First-principles data

Compound	Space group	Case	Theory	Remark	Result	experimental value
tetragonal Ni4ZrAs2 (001) surface	P4_2/mnm	film thickness 5.6 Å	WC	-	density of electronic states g(E) within roughly 0.2 eV on either side of the Fermi level 0.881 states/eV per atom	-
orthorhombic CrCoS2Br2	Pmm2	2D slab, 2L	rev-vdW-DF2	doubtful	density of electronic states g(E) within roughly 0.2 eV on either side of the Fermi level 0.210 states/eV per atom; spin polarisation of the electronic states near the Fermi level 38.13 %	-
tetragonal ordered In0.5Ga0.5Se (110) surface	P4/mmm	film thickness 5.8 Å	DFT-PBE	-	density of electronic states g(E) within roughly 0.2 eV on either side of the Fermi level 0.403 states/eV per atom	-
orthorhombic MnP (100) surface	Pnma	film thickness 10.3 Å	RPBE	-	density of electronic states g(E) within roughly 0.2 eV on either side of the Fermi level 0.702 states/eV per atom; spin polarisation of the electronic states near the Fermi level -16.20 %; max. atomic spin moment m_s 2.229 μB	-
monoclinic ordered MoS0.75Te1.25	Pm	2D slab, 1L	PBE+D3(BJ)	-	density of electronic states g(E) within roughly 0.2 eV on either side of the Fermi level 0.304 states/eV per atom	-
trigonal Ti2HfN3	P-3m1	-	DFT-PBE	-	density of electronic states g(E) within roughly 0.2 eV on either side of the Fermi level 0.370 states/eV per atom	-
orthorhombic ZrBaTe6	Amm2	2D slab, 2L	DFT (r2SCAN)	-	density of electronic states g(E) within roughly 0.2 eV on either side of the Fermi level 0.338 states/eV per atom	-
orthorhombic SnCuAg2 (100) surface	Pmn2_1	film thickness 4.6 Å	DFT-PBEsol	-	density of electronic states g(E) within roughly 0.2 eV on either side of the Fermi level 0.501 states/eV per atom	-
orthorhombic SnPdAg2 (100) surface	Pmmn	film thickness 9.2 Å	DFT-PBE	-	density of electronic states g(E) within roughly 0.2 eV on either side of the Fermi level 0.367 states/eV per atom	-
CoRuSi2	-	(001)-oriented film, approximately 9 Å thick, with Pt on the outermost Ru sites	MS2	-	density of electronic states g(E) within roughly 0.2 eV on either side of the Fermi level 0.611 states/eV per atom	-
SnPd	-	(100)-oriented film, approximately 9 Å thick, with Si on the outermost Sn sites	PW91	-	density of electronic states g(E) within roughly 0.2 eV on either side of the Fermi level 0.458 states/eV per atom	-
trigonal WRuN2 (11-20) surface	P3m1	film thickness 8.5 Å	DFT (LDA)	-	density of electronic states g(E) within roughly 0.2 eV on either side of the Fermi level 0.528 states/eV per atom	-
TaAl3	-	(100) film, about 8 Å thick, with In for the outermost Al	DFT (LDA)	-	density of electronic states g(E) within roughly 0.2 eV on either side of the Fermi level 0.649 states/eV per atom	-
rhombohedral PtRh (11-20) surface	R-3m	film thickness 9.5 Å	DFT-PBEsol	-	density of electronic states g(E) within roughly 0.2 eV on either side of the Fermi level 1.787 states/eV per atom	-
orthorhombic RhRu2 (001) surface	Cmcm	film thickness 4.3 Å	DFT (r2SCAN)	-	density of electronic states g(E) within roughly 0.2 eV on either side of the Fermi level 1.351 states/eV per atom	-
orthorhombic NbTiSi4 (010) surface	Amm2	film thickness 3.5 Å	DFT-PBE	-	density of electronic states g(E) within roughly 0.2 eV on either side of the Fermi level 0.953 states/eV per atom	-
hexagonal ordered Hf0.5Zr0.5 (11-20) surface	P-6m2	film thickness 9.6 Å	DFT-PBE	doubtful	density of electronic states g(E) within roughly 0.2 eV on either side of the Fermi level 0.890 states/eV per atom	-
alpha′-FeCo	-	-	DFT (r2SCAN)	-	density of electronic states g(E) within roughly 0.2 eV on either side of the Fermi level 0.379 states/eV per atom; average band velocity magnitude at E_F 6.260 10⁵ m/s; spin polarisation of the electronic states near the Fermi level -31.47 %; max. atomic spin moment m_s 2.978 μB	ordered moment = 2.8 μB (for Fe, ordered alloy, approximate, neutron diffraction and magnetization)
Cu3Al	Pmmn	-	DFT (r2SCAN)	-	density of electronic states g(E) within roughly 0.2 eV on either side of the Fermi level 0.300 states/eV per atom	-
orthorhombic ordered Hf0.8Zr0.2N (010) surface	Immm	film thickness 6.8 Å	DFT-PBEsol	-	density of electronic states g(E) within roughly 0.2 eV on either side of the Fermi level 0.353 states/eV per atom	-
trigonal Zr2HfN3 (10-10) surface	P-3m1	film thickness 8.3 Å	DFT-PBEsol	-	density of electronic states g(E) within roughly 0.2 eV on either side of the Fermi level 0.483 states/eV per atom	-
tetragonal Au2Mn (001) surface	I4/mmm	film thickness 13.0 Å	DFT-PBEsol	-	density of electronic states g(E) within roughly 0.2 eV on either side of the Fermi level 0.502 states/eV per atom; spin polarisation of the electronic states near the Fermi level -41.53 %; max. atomic spin moment m_s 3.797 μB	-
NbMoN2	P-6m2	(11-20) surface, 8.8 Å film	DFT-PBEsol	-	density of electronic states g(E) within roughly 0.2 eV on either side of the Fermi level 0.400 states/eV per atom	-
fluorite-type PtGa2	Fm-3m	(110) surface, 6.3 Å film	DFT-PBEsol	-	density of electronic states g(E) within roughly 0.2 eV on either side of the Fermi level 0.637 states/eV per atom	-